Simulation summary

According to GGA-PBE, SrLuAl<sub>4</sub>Ge<sub>4</sub> (space group #10) (under biaxial strain of +0.8% in the (001) plane) has a volume of 22.2 Å³ per atom.
According to r²SCAN, Fe<sub>2</sub>Pt<sub>2</sub>PdNi<sub>3</sub> (space group #25) has a net magnetic moment of 1.28 μB per atom.
According to GGA-PBE, Li<sub>2</sub>BiNbO<sub>6</sub> (space group #148) (under biaxial strain of +0.5% in the (0001) plane) has a lattice constant a of 5.292 Å, a lattice constant c of 14.40 Å, a density of 5.872 g/cm³, a mean distance to the nearest neighbour of 1.995 Å, a shortest distance from Bi to its first shell of neighbours of 2.139 Å and a longest distance from Bi to its first shell of neighbours of 2.139 Å.
According to r2SCAN+rVV10, CoBN2 (space group P-6m2) has a calculated band gap of 0.00 eV.
According to TPSS, SrZrFe<sub>4</sub> (space group #216) (spin-polarized, FM) has a density of states within about 0.2 eV of the Fermi level of 1.115 states/eV per atom, a spin polarisation near the Fermi level of -52.46 % and a largest spin moment on one atom of 2.213 μB.
According to revTPSS, BaFe2ZrO6 (space group P4/mmm) has a net magnetic moment of 0.51 μB per atom.
According to MACE-MPA-0 (machine-learned potential), fluorite-type nickel disilicide (uniaxially strained by +2.4% along [001], zero transverse strain) has a lowest optical phonon at the zone centre (negative if imaginary) of 244.8 cm⁻¹.
According to LDA, Cd<sub>4</sub>S<sub>2</sub>TeSe (space group #99) has a formation energy of -0.42 eV per atom.
At the GGA-PBEsol level, TaFe<sub>2</sub> (space group #227) (at the lattice parameters of ZrFe<sub>2</sub>) shows a mean distance to the nearest neighbour of 2.587 Å and a mean distance from the Ta site to its 16 nearest neighbours of 2.900 Å.
At the GGA-PBEsol level, rock-salt SnP (space group Fm-3m) (+4.5% uniaxial strain along [001]) shows a density of states within about 0.2 eV of the Fermi level of 0.339 states/eV per atom, a mean Fermi velocity of 12.88 10⁵ m/s, an energy relative to the unstrained cell of 18.25 meV/atom and a uniaxial stress, positive in tension of 5.946 GPa.
According to GGA-PBE, SnWO<sub>5</sub> (space group #31) (under biaxial strain of -3% in the (001) plane) has a lattice constant a of 3.702 Å, a lattice constant b of 3.776 Å, a lattice constant c of 14.19 Å, a density of 6.403 g/cm³, a mean distance to the nearest neighbour of 1.886 Å and a shortest distance from O to its first shell of neighbours of 1.774 Å.
At the LDA level, Al<sub>3</sub>PAsSb (space group #44) shows a bulk modulus of 72 GPa.
At the GGA-PBEsol level, TiNbRu<sub>2</sub> (space group #123) (-1.5% uniaxial deformation along [110]) shows a lattice constant a of 3.040 Å, a lattice constant c of 6.350 Å, a density of 9.704 g/cm³, a mean distance to the nearest neighbour of 2.629 Å, a shortest distance from Nb to its first shell of neighbours of 2.712 Å and a longest distance from Nb to its first shell of neighbours of 3.175 Å.
According to GGA-PBE, CoZrP<sub>2</sub> (space group #129) (+2% uniaxial deformation along [001]) (remark: without LO-TO splitting) has a highest zone-center phonon frequency of 381 cm⁻¹.
At the PBE+U level, Rb<sub>2</sub>LiCo<sub>3</sub>F<sub>12</sub> (space group #12) shows a formation energy of -2.58 eV per atom.
According to GGA-PBEsol, a free-standing 2D crystal of NbWS<sub>2</sub>Se<sub>2</sub> (isotropic in-plane strain of +1.5%) has a density of states within about 0.2 eV of the Fermi level of 0.497 states/eV per atom.
At the GGA-PBEsol level, Zn<sub>6</sub>S<sub>2</sub>Se<sub>3</sub>Te (space group #156) (shear strain of +1.5% between the [0001] and [1-100] directions) (remark: doubtful: the gap is so narrow that the bands may be inverted) shows a mean electron effective mass of 0.11 electron masses.
According to WC, NaCl-type tin monosulfide (remark: doubtful: it includes the strain energy of another functional's geometry) has an energy relative to the Cmcm structure of 26.97 meV/atom.
According to MACE-MPA-0 (machine-learned potential), TaHfWC<sub>3</sub> (space group #44) has a shear modulus (Hill average) of 198.7 GPa, a Young's modulus (Hill average) of 501.7 GPa, a Poisson's ratio (Hill average) of 0.263, a longitudinal speed of sound in a polycrystal of 6.593 km/s, a transverse speed of sound in a polycrystal of 3.740 km/s and an elastic Debye temperature of 551.9 K.
According to r²SCAN, ScBN<sub>2</sub> (space group #156) (at the lattice parameters of AlBN<sub>2</sub>) has a calculated smallest direct gap of 2.087 eV.
According to GGA-PBEsol, Ti<sub>2</sub>SiGeN<sub>4</sub>O<sub>2</sub> (space group #1) (under biaxial strain of -0.5% in the (001) plane) has a mean electron effective mass of 3.06 electron masses.
According to PET-OMAD-S (machine-learned potential), Sn<sub>5</sub>C<sub>4</sub>Ge (space group #156) (remark: doubtful: it relaxed to a cell whose proportions differ from the given one's by over 8%) has a volume of 17.9 Å³ per atom.
According to SevenNet-l3i5 (machine-learned potential), La<sub>2</sub>CoO<sub>4</sub> (space group #64) (Cmc21 symmetry before relaxation) has an energy relative to the I4/mmm structure of -17.15 meV/atom.
At the r²SCAN level, AgIn (space group Pm) shows a density of states within about 0.2 eV of the Fermi level of 0.289 states/eV per atom.